{"compound": "aqueous cleavage of the B-O bond of [B(OH)3-OH]⁻ by H2O2 (keeping its O-O bond)", "system": "3 additional explicit water molecules, 1 M etchant, dissociative pathway", "method": "ωB97M-V/SMD//B3LYP-D4", "remark": "this method missed its lab check", "complexation free energy at 25 °C (reactant complex minus separated reactants) [kJ mol⁻¹]": 4.1, "Gibbs energy of the first transition state relative to the separated reactants (B-O breaks and H transfer, 25 °C) [kJ/mol]": 48.4, "G_INT − ΣG(isolated reactants) at 25 °C for the bond-broken intermediate with the vacated site unoccupied [kJ mol⁻¹]": 12.0, "free energy of the second transition state (formation of the B–O bond) relative to the isolated reactants at 25 °C [kJ mol⁻¹]": 34.6, "G_rel of the product complex (25 °C, reference: infinitely separated reactants) [kJ mol⁻¹]": -2.4}
{"compound": "wet-etch reaction in which NH3 in water breaks the Si-Si bond of silicon modeled as a Si(OH)3-SiH3 cluster", "system": "plus 3 explicit H2O, etchant conc. 1 M, proceeding associatively", "method": "ωB97M-V/C-PCM//B3LYP-D4", "remark": "this method missed its lab check", "complexation free energy at 25 °C (reactant complex minus separated reactants) [kJ mol⁻¹]": 7.6, "ΔG_TS1 relative to the sum of the isolated reactants (Si–N bond making, T = 25 °C) [kJ mol⁻¹]": 50.3, "free energy of intermediate 1 (adduct) at 25 °C with respect to the separated reactants [kJ mol⁻¹]": 47.1, "ΔG(separated reactants → TS2) for Si–Si bond cleavage at 25 °C [kJ mol⁻¹]": 96.7, "relative free energy of the bond-cleaved second intermediate bearing a new group on its center (25 °C, sum of isolated reactants set to zero) [kJ mol⁻¹]": 79.5, "Gibbs free energy of TS3 (H transfer) relative to the separated reactants at 25 °C [kJ mol⁻¹]": 83.7}
{"compound": "In-N bond breaking by HF(aq) plus H3O⁺(aq) in InN modeled as an In(OH)2(H2O)-NHIn(OH)2(H2O) cluster", "system": "3 extra explicit H2O, [preassociated etchant] = 1 M, via initial coordination of the entering group to the metal", "method": "PBE0-D3(BJ)/SMD//B3LYP-D4", "remark": "this method missed its lab check; includes the metal's uptake of water; the metal may hold too few waters; forms with a further bridge, which can be much lower, were left out", "complexation free energy at 25 °C (reactant complex minus separated reactants) [kJ mol⁻¹]": -106.3, "ΔG_TS1 relative to the sum of the isolated reactants (In–F bond making, T = 25 °C) [kJ mol⁻¹]": -78.4, "relative free energy of the pre-cleavage intermediate carrying a new non-aqua ligand on the metal (25 °C, sum of isolated reactants set to zero) [kJ mol⁻¹]": -108.5, "G_rel of transition state 2 (H transfer and In–N bond rupture, 25 °C, zero at the isolated reactants) [kJ mol⁻¹]": -43.8, "G_rel of the product complex (25 °C, reference: infinitely separated reactants) [kJ mol⁻¹]": -111.9}
{"compound": "Si-O bond breaking by HF(aq) plus H3O⁺(aq) in SiO2 modeled as a Si(OSiH3)2(OH)-OSiH3 cluster", "system": "microsolvated by 3 additional H2O, c(preassociated etchant) = 1 mol/L, associative path", "method": "LC-ωPBE-D3(BJ)/SMD//B3LYP-D4", "remark": "this method missed its lab check", "complexation free energy at 25 °C (reactant complex minus separated reactants) [kJ mol⁻¹]": 25.7, "G_rel of the Si–F bond-forming, H-transfer transition state TS1 (25 °C, zero at separated reactants) [kJ mol⁻¹]": 73.8, "free energy of intermediate 1 (adduct) at 25 °C with respect to the separated reactants [kJ mol⁻¹]": 53.8, "TS2 free energy referenced to the free reactants (H-transfer step, T = 25 °C) [kJ mol⁻¹]": 53.5, "free energy of intermediate 2 (an adduct) with respect to the isolated reactants at 25 °C [kJ mol⁻¹]": 41.9, "G_rel of the product complex (25 °C, reference: infinitely separated reactants) [kJ mol⁻¹]": 24.4}
{"compound": "the aqueous cleavage of the Si-N bond of SiF3-NHSiH3 (a cluster model of silicon nitride) by H3PO4", "system": "3 further explicit waters, etchant at 1 mol/L, associative path", "method": "ωB97M-V/SMD//B3LYP-D4", "remark": "this method missed its lab check", "complexation free energy at 25 °C (reactant complex minus separated reactants) [kJ mol⁻¹]": 26.3, "ΔG_TS1 relative to the sum of the isolated reactants (Si–O bond making, T = 25 °C) [kJ mol⁻¹]": 29.7, "free energy of intermediate 1 (adduct) at 25 °C with respect to the separated reactants [kJ mol⁻¹]": 12.2, "TS2 free energy referenced to the free reactants (H-transfer step, T = 25 °C) [kJ mol⁻¹]": 23.0, "free energy of intermediate 2 (an adduct) with respect to the isolated reactants at 25 °C [kJ mol⁻¹]": -12.1, "free energy of the Si–O bond-forming transition state TS3 relative to the isolated reactants at 25 °C [kJ mol⁻¹]": 6.9}
{"compound": "aqueous cleavage of the Si-N bond of Si(OH)2-NH in the ring Si(OH)2NH(SiH2NH)2 (a cluster model of silicon nitride) by water", "system": "direct pathway with no adduct intermediate, in pure water, 3 extra water molecules treated explicitly", "method": "LC-ωPBE-D3(BJ)/SMD//B3LYP-D4", "remark": "this method missed its lab check", "complexation free energy at 25 °C (reactant complex minus separated reactants) [kJ mol⁻¹]": 10.7, "ΔG‡ relative to separated reactants (Si–O forming, Si–N breaking, 3 H transfers, 25 °C) [kJ mol⁻¹]": 94.7, "G_rel of the product complex (25 °C, reference: infinitely separated reactants) [kJ mol⁻¹]": -20.4}
{"compound": "silicon nitride wet-etch step in which aqueous H3O⁺ breaks the Si-N bond of the model cluster Si(OH)3-NH2 by acid hydrolysis", "system": "1 further explicit water, etchant at 1 mol/L, associative path", "method": "ωB97M-V/C-PCM//B3LYP-D4", "remark": "this method missed its lab check; with so few waters the separated reactants lie too high, so the etchant seems too reactive", "complexation free energy at 25 °C (reactant complex minus separated reactants) [kJ mol⁻¹]": -43.2, "ΔG_TS1 relative to the sum of the isolated reactants (Si–O bond making, T = 25 °C) [kJ mol⁻¹]": -34.5, "relative Gibbs energy of the intermediate adduct (25 °C, separated reactants taken as zero) [kJ mol⁻¹]": -40.7, "G_rel of transition state 2 (H transfer and Si–N bond rupture, 25 °C, zero at the isolated reactants) [kJ mol⁻¹]": 1.5, "G_rel of the product complex (25 °C, reference: infinitely separated reactants) [kJ mol⁻¹]": -109.9}
{"compound": "aqueous-phase Ge–Ge cleavage reaction of GeH(GeH3)(OH)-GeH3 (a cluster model for Ge) with HF", "system": "extra explicit H2O: 3, etchant: 1 mol/L, pathway: direct, no adduct", "method": "r2SCAN-D4/SMD//B3LYP-D4", "remark": "this method missed its lab check", "complexation free energy at 25 °C (reactant complex minus separated reactants) [kJ mol⁻¹]": 15.7, "ΔG‡ relative to separated reactants (Ge-F forming, Ge-Ge breaking, 2 H transfers, 25 °C) [kJ mol⁻¹]": 127.7, "G_rel of the product complex (25 °C, reference: infinitely separated reactants) [kJ mol⁻¹]": 9.6}
{"compound": "Ga(OH)2(H2O)–PH2 + H2O (aqueous Ga–P cleavage, GaP cluster model)", "system": "hydrolysis pathway, in pure water, 3 extra water molecules treated explicitly", "method": "LC-ωPBE-D3(BJ)/SMD//B3LYP-D4", "remark": "this method missed its lab check; includes the metal's uptake of water; the metal may hold too few waters", "complexation free energy at 25 °C (reactant complex minus separated reactants) [kJ mol⁻¹]": -5.1, "Gibbs free energy change from the isolated reactants to the first transition state, which involves hydrogen transfer, at 25 °C [kJ mol⁻¹]": 51.8, "free energy of the intermediate with respect to the isolated reactants at 25 °C (bond unbroken, no new group on the metal center except water) [kJ mol⁻¹]": 3.6, "G_rel of the product complex (25 °C, reference: infinitely separated reactants) [kJ mol⁻¹]": -11.3}
{"compound": "aqueous oxidation of the Si-Si bond of Si(OSiH3)(SiH3)(OH)-SiH3 (a cluster model of silicon with oxygen) by peracetic acid", "system": "1 M etchant, +3 explicit H2O, multi-step oxidation", "method": "LC-ωPBE-D3(BJ)/SMD//B3LYP-D4", "remark": "this method missed its lab check", "complexation free energy at 25 °C (reactant complex minus separated reactants) [kJ mol⁻¹]": 20.5, "Gibbs free energy of the first transition state (Si-O bond formation and 3 H transfers) relative to the separated reactants at 25 °C [kJ mol⁻¹]": 70.4, "relative Gibbs energy of the intermediate adduct (25 °C, separated reactants taken as zero) [kJ mol⁻¹]": 50.1, "ΔG(isolated reactants → TS2) at 25 °C (Si-O formation, Si-Si and O-O cleavage and 2 H transfers in TS2) [kJ mol⁻¹]": 96.8, "G_rel of the product complex (25 °C, reference: infinitely separated reactants) [kJ mol⁻¹]": -524.0}
{"compound": "Zn-O bond-breaking reaction between H2SO4 and Zn(OH)(H2O)2-OZn(OH)(H2O)2 in water (model cluster for oxides of In, Ga, Zn or Sn, including IGZO and ITO)", "system": "3 extra explicit H2O, [preassociated etchant] = 1 M, via initial coordination of the entering group to the metal", "method": "PBE0-D3(BJ)/SMD//B3LYP-D4", "remark": "this method missed its lab check; includes the metal's uptake of water; the metal may hold too few waters; forms with a further bridge, which can be much lower, were left out", "complexation free energy at 25 °C (reactant complex minus separated reactants) [kJ mol⁻¹]": -116.6, "ΔG_TS1 relative to the sum of the isolated reactants (Zn–O bond making, T = 25 °C) [kJ mol⁻¹]": -104.7, "relative free energy of the pre-cleavage intermediate carrying a new non-aqua ligand on the metal (25 °C, sum of isolated reactants set to zero) [kJ mol⁻¹]": -116.3, "G_rel of transition state 2 (H transfer and Zn–O bond rupture, 25 °C, zero at the isolated reactants) [kJ mol⁻¹]": -84.8, "G_rel of the product complex (25 °C, reference: infinitely separated reactants) [kJ mol⁻¹]": -101.9}
{"compound": "reaction in which OH⁻ cleaves the P–F bond of [PH(O)2-F]⁻ dissolved in water", "system": "extra explicit H2O: 3, etchant: 1 mol/L, pathway: direct, no adduct", "method": "DLPNO-CCSD(T)/CBS//B3LYP-D4 plus ωB97M-V/SMD solvation", "remark": "this method missed its lab check; continuum solvation is poor at so high a charge", "complexation free energy at 25 °C (reactant complex minus separated reactants) [kJ mol⁻¹]": 29.0, "Gibbs free energy of the transition state (P–O formation, P–F cleavage) relative to the separated reactants at 25 °C [kJ mol⁻¹]": 90.2, "G_rel of the product complex (25 °C, reference: infinitely separated reactants) [kJ mol⁻¹]": -38.4}
{"compound": "the aqueous cleavage of the Si-Si bond of Si(OH)3-SiH3 (a cluster model of silicon) by water", "system": "4 further explicit waters, in pure water, associative path", "method": "PBE0-D3(BJ)/SMD//B3LYP-D4", "remark": "this method missed its lab check", "complexation free energy at 25 °C (reactant complex minus separated reactants) [kJ mol⁻¹]": 8.3, "relative Gibbs energy of the intermediate adduct (25 °C, separated reactants taken as zero) [kJ mol⁻¹]": 56.6, "ΔG(TS2) vs. separated reactants (Si–Si cleavage, 2 H transfers, 25 °C) [kJ mol⁻¹]": 88.6, "G_rel of the product complex (25 °C, reference: infinitely separated reactants) [kJ mol⁻¹]": -81.7}
{"compound": "aqueous oxidation of the Si-Ge bond of Si(GeH3)(OH)2-GeH3 (a cluster model of SiGe) by peracetic acid with HF", "system": "microsolvated by 3 additional waters, 1 M etchant with its components preassociated, oxidation via a stepwise route", "method": "LC-ωPBE-D3(BJ)/SMD//B3LYP-D4", "remark": "this method missed its lab check", "complexation free energy at 25 °C (reactant complex minus separated reactants) [kJ mol⁻¹]": 10.8, "G_rel of the Si–O bond-forming, H-transfer transition state TS1 (25 °C, zero at separated reactants) [kJ mol⁻¹]": 69.7, "relative Gibbs energy of the intermediate adduct (25 °C, separated reactants taken as zero) [kJ mol⁻¹]": 56.4, "Gibbs free energy of TS2 (Ge–O bond formation, Si–Ge and O–O bond cleavage) relative to the separated reactants at 25 °C [kJ mol⁻¹]": 97.2, "G_rel of the product complex (25 °C, reference: infinitely separated reactants) [kJ mol⁻¹]": -468.9}
{"compound": "aqueous acid attack by H3O⁺ on cluster-modeled GeO2 (GeCl2(OH)-OGeH3) with hydrolytic Ge-O bond rupture", "system": "plus 3 explicit H2O, etchant conc. 1 M, proceeding associatively", "method": "PBE0-D3(BJ)/SMD//B3LYP-D4", "remark": "this method missed its lab check", "complexation free energy at 25 °C (reactant complex minus separated reactants) [kJ mol⁻¹]": 25.0, "ΔG_TS1 relative to the sum of the isolated reactants (Ge–O bond making, T = 25 °C) [kJ mol⁻¹]": 53.1, "free energy of intermediate 1 (adduct) at 25 °C with respect to the separated reactants [kJ mol⁻¹]": 51.6, "free energy of intermediate 2 (an adduct) with respect to the isolated reactants at 25 °C [kJ mol⁻¹]": 49.0, "Gibbs free energy of the third intermediate (adduct) relative to the separated reactants at 25 °C [kJ mol⁻¹]": 44.5, "relative Gibbs energy of TS4 (Ge-O bond breaking, 25 °C, separated reactants set to zero) [kJ mol⁻¹]": 58.3}
{"compound": "wet-etch reaction in which HF in water breaks the Si-Si bond of silicon modeled as a Si(SiH3)F2-SiH3 cluster", "system": "plus 6 explicit H2O, etchant conc. 1 M, proceeding associatively", "method": "LC-ωPBE-D3(BJ)/SMD//B3LYP-D4", "remark": "this method missed its lab check", "complexation free energy at 25 °C (reactant complex minus separated reactants) [kJ mol⁻¹]": 28.3, "ΔG_TS1 relative to the sum of the isolated reactants (Si–F bond making, T = 25 °C) [kJ mol⁻¹]": 30.2, "free energy of intermediate 1 (adduct) at 25 °C with respect to the separated reactants [kJ mol⁻¹]": 9.7, "ΔG(separated reactants → TS2) for Si–Si bond cleavage at 25 °C [kJ mol⁻¹]": 97.8, "relative free energy of the bond-cleaved second intermediate bearing a new group on its center (25 °C, sum of isolated reactants set to zero) [kJ mol⁻¹]": 91.5, "G_rel of the product complex (25 °C, reference: infinitely separated reactants) [kJ mol⁻¹]": -100.9}